hybrid DFT (HSE06) predicts that a C atom (bonded to 3 C at 1.52 to 1.53 Å; 0.5 Å from the defect's centre; 3.3 Å into the 4H-SiC from the interface at the C face (000-1) of 4H-SiC) at a Si vacancy (charge +2; 3.8 Å into the 4H-SiC from the interface at the C face (000-1) of 4H-SiC) in a stack of SiO2 on the polar faces of 4H-SiC (remark: one small model of the interface; atoms move off their sites) has a carbon partial atomic charge (IAO scheme, ground state) of 0.17 e.